Computed values

According to ωB97X-D3(BJ), the gas-phase reaction WF6 + cyclo[CH2SiH2CH2SiH2] → W(CH2SiH2CH2SiH2F)F5 (second reactant: a molecular model of a carbosilane ring of two Si; surface modeled: a low-k organosilicate) has a Hirshfeld charge on the W in the product of 0.92 e and a Hirshfeld charge on the Si at the reaction site in the product of 0.42 e.